1. Mo2RhPt [Pmmm]: GAM heat of formation -0.14 eV/atom
2. monoclinic ordered AuGaTe1.5Se0.5 [C2]: HSE06 heat of formation -0.34 eV/atom